First-principles data

[PBE+U] FeLi2BO4 (Pc, No. 7): V/N = 9.4 Å³ per atom
[LDA] In4SeS3 (P-3m1), -1% biaxial strain in the (0001) plane: calculated bandgap energy = 0.74 eV
[HSE] cubic perovskite lead titanate: calculated bandgap energy = 2.75 eV
[LDA] PbSnSb2 (R3m), on the lattice of PbSnBi2: average DOS within approximately ±0.2 eV of the Fermi level = 0.582 states/eV per atom, Fermi-surface average of vF = 8.619 10⁵ m/s
[GFN1-xTB (tight binding)] Sn2Si3Ge5 (Imm2): V/N = 24.7 Å³ per atom
[GGA-PBEsol] Li4NBr (P-43m, No. 215) (remark: doubtful: the cell is unstable against strain in DFT): c11 = 16.16 GPa, c12 = 22.73 GPa, c44 = 5.98 GPa
[SevenNet-0 (machine-learned potential)] VZrCl6 (Fm-3m, No. 225) (remark: not the ground state): V/N = 31.6 Å³ per atom
[LAK] Ba3RuTi2O9 (P4/mmm): spin polarisation in the vicinity of the Fermi level = -75.75 %
[PET-MAD-S 1.6+D3(BJ) (machine-learned potential)] ordered In0.25Ga0.75Te (P3m1, No. 156): frequency of the lowest Γ-point optical mode (negative values denote imaginary frequencies) = 12.18 cm-1
[PBE+D3(BJ)] ordered AuBr0.5I0.5 (Amm2, No. 38): calculated bandgap energy = 0.00 eV
[MACE-MPA-0 (machine-learned potential)] Cu3Ir (Pmm2, No. 25): VRH shear modulus G = 55.38 GPa, Hill-averaged Young's modulus = 150.4 GPa, νH = 0.358, longitudinal wave velocity of the polycrystalline aggregate = 4.478 km/s, transverse acoustic velocity vT in polycrystalline form = 2.107 km/s, θD^el = 302.3 K
[GGA-PBEsol] MoSnO4 (Cmmm): magnetic moment = 0.00 μ_B/atom
[HSE] Li3Te4SbO12 (P1, No. 1): calculated bandgap energy = 3.64 eV
[GGA-PBE] V2Mo (Fd-3m, No. 227): frequency of the lowest Γ-point optical mode (negative values denote imaginary frequencies) = 179.0 cm-1
[optB88-vdW] ThCo3 (R-3m): calculated bandgap energy = 0.00 eV
[PET-OMat-S (machine-learned potential)] L21 GaMnNi2, -1% biaxial strain parallel to (001): energy relative to the unstrained structure = -0.529 meV/atom, half-trace of the in-plane stress tensor (compression negative) = 0.669 GPa
[PET-MAD-S 1.6 (machine-learned potential)] AgScC2 (P4/nmm, No. 129): V/N = 12.9 Å³ per atom
[GGA-PBEsol] CePd2Ga2 (P4/nmm), +1.5% biaxial strain in the (110) plane: V/N = 18.5 Å³ per atom
[GGA-PBEsol] Ru2Ni2GeSi3 (Pm): average DOS within approximately ±0.2 eV of the Fermi level = 0.350 states/eV per atom
[PBE0] SnGeHf2O8 (Cmm2, No. 35), at 8 GPa: calculated Eg^dir = 5.089 eV
[SevenNet-l3i5 (machine-learned potential)] In4AuNi7 (P2/m, No. 10), sheared by +1.5% between the [100] and [010] axes: energy relative to the unstrained structure = 0.157 meV/atom, shear component of the stress tensor = 0.231 GPa
[GGA-PBE] L10 GaTi, +2.4% biaxial strain parallel to (001): frequency of the lowest Γ-point optical mode (negative values denote imaginary frequencies) = 163.1 cm-1
[GGA-PBEsol] 10H-silicon carbide (P3m1, No. 156): static k value = 10.6; vs observed: SiC (6H, P63mc): static permittivity 9.66 (300 K)
[revPBE] MnMg3Te4 (P-4m2, No. 115): maximum spin magnetic moment on a single atom = 4.183 μB
[r²SCAN] Al3Ga3As2Sb4 (Cm, No. 8), -0.8% biaxial strain parallel to (100): unit-cell parameter a = 22.03 Å, lattice constant b = 4.194 Å, length of lattice vector c = 6.912 Å, mass density = 4.822 g/cm³, mean nearest-neighbour (NN) spacing = 2.522 Å, minimum distance from Sb to its nearest neighbors = 2.620 Å
[PBE+U] h-lithium manganese borate: magnetic moment = 0.28 μ_B/atom
[PBE+D3] GaIn3Sb2As2 (P-4m2, No. 115): frequency of the lowest Γ-point optical mode (negative values denote imaginary frequencies) = -99.85 cm-1
[r²SCAN] Al2GaN3 (P3m1, No. 156), sheared by +4.5% between the [11-20] and [1-100] axes (remark: doubtful): directional harmonic mean hole mass ⟨1/mh*⟩⁻¹ = 0.606 m₀
[GGA-PBE] AlGaNAs (Pmm2, No. 25), ε_[001] = -2%, uniaxial: average DOS within approximately ±0.2 eV of the Fermi level = 0.127 states/eV per atom
[GGA-PBEsol] alpha-lithium gallate, ε_[0001] = -0.5%, uniaxial: energy relative to the unstrained structure = 0.205 meV/atom, stress along the uniaxial loading direction (positive for tension) = -1.018 GPa
[LAK] CoCdO3 (P4/mmm, No. 123), initial structure: P4/mmm (remark: doubtful: it includes the strain energy of another functional's geometry): formation energy from the elements = -1.02 eV atom⁻¹
[PET-OMat-S (machine-learned potential)] Ni5PtSi3 (Amm2, No. 38), +1.2% biaxial strain parallel to (001) (remark: doubtful: it relaxed to a cell whose proportions differ from the given one's by over 8%): V/N = 12.1 Å³ per atom